At the PBEsol level, rhombohedral ScAu2Ga4 (R-3m) shows a softest optical mode frequency at q = 0 (negative if unstable) of 45.05 cm⁻¹.
At the LDA level, tetragonal Sn3GeO8 (P-4m2) (at a pressure of 10 GPa) shows a computed minimum direct band gap of 2.218 eV.
According to MACE-MPA-0 (machine-learned potential), IrPt3Rh4 (R-3m) has a ΔEf of 0.02 eV per atom.
At the r2SCAN level, orthorhombic BaSr5Si2O10 (Fmm2) (biaxial ε∥ = -1.2%, (001) plane) shows a lattice parameter a of 9.707 Å, a cell parameter along the b axis of 10.72 Å, a lattice parameter c of 10.06 Å, a ρ of 5.020 g/cm^3, an average distance from each atom to its closest neighbor of 2.031 Å and a shortest Si nearest-neighbour distance of 1.625 Å.
At the LDA level, tetragonal Pd5Ag (P4/mmm) shows an average volume per atom of 14.5 Å³/atom.
At the r2SCAN level, orthorhombic CaCu2O3 (Pmmn) shows a ΔEf of -1.54 eV per atom.
At the r2SCAN level, SrAgIn2 (R3m) shows a ΔEf of -0.37 eV per atom.
According to MACE-MPA-0 (machine-learned potential), orthorhombic Nb5Mn (Cmmm) (remark: without LO-TO splitting) has a highest optical phonon frequency at Γ of 244 cm⁻¹.
According to PET-OMAD-S (machine-learned potential), orthorhombic WPd2 (Immm) (remark: without LO-TO splitting) has a highest optical phonon frequency at Γ of 221 cm⁻¹.
At the PBEsol level, orthorhombic HgZnS2 (Pmc2_1) (remark: doubtful) shows a static k value of 13.7.
At the optB86b-vdW level, PdAuNiSn2 (P3m1) shows an average volume per atom of 18.5 Å³/atom.
At the PBE0 level, orthorhombic TiVSn2O8 (Immm) shows a net spin moment of 0.08 μ_B/atom.
According to r2SCAN+D3(BJ), hexagonal ZrS2 (P6_3mc) (ε_[0001] = +2.4%, uniaxial) has an average volume per atom of 23.5 Å³/atom.
According to LDA, orthorhombic CsNaMg2SbAs (Imm2) has a ΔEf of -0.66 eV per atom.
At the PBEsol level, monoclinic Ca2Sn3As (Cm) shows a bulk modulus B of 42 GPa.
According to LDA (VWN), trigonal Rh3NiGa2 (P-3m1) has an electronic density of states near the Fermi level (within about 0.2 eV) of 1.098 states/eV per atom and a largest single-site spin moment (m_max) of 0.000 μ_B.
According to HISS, Ag3SO4F (P-43m) (remark: without LO-TO splitting) has a highest optical phonon frequency at Γ of 1133 cm⁻¹.
According to TPSS, cubic ZrNbF6 (Fm-3m) (remark: doubtful: a missing or small moment may come from starting with too little spin, or none) has an electronic density of states near the Fermi level (within about 0.2 eV) of 1.134 states/eV per atom.
At the PBEsol level, double perovskite Na2LiAlH6 shows a ΔEf of -0.25 eV per atom.
At the PBEsol level, orthorhombic TaMoAs2 (Imm2) ((100) in-plane biaxial strain of +2%, no out-of-plane cell relaxation) shows an electronic density of states near the Fermi level (within about 0.2 eV) of 0.386 states/eV per atom, a mean magnitude of the group velocity on the Fermi surface of 4.442 10⁵ m/s, an unscreened plasma energy averaged over polarisation directions of 3.544 eV, a direction-averaged ρλ of 18.88 10⁻¹⁶ Ω m², a total energy per atom referenced to zero strain of 16.91 meV/atom and an average in-plane stress (tensile positive) of 7.853 GPa.
At the HSE06 level, TiSi3C4 (Amm2) (+2.25% uniaxial strain along [010], other dimensions held) shows a computed Eg of 2.32 eV.
According to revTPSS, tetragonal NbAg (P4/nmm) (remark: doubtful) has a mean magnitude of the group velocity on the Fermi surface of 5.114 10⁵ m/s.
According to PET-MAD-S 1.6 (machine-learned potential), orthorhombic MoNb2Al9 (Fmmm) has an average volume per atom of 15.5 Å³/atom.
At the PBEsol level, monoclinic KSePTe (Cc) shows a ΔEf of -0.36 eV per atom.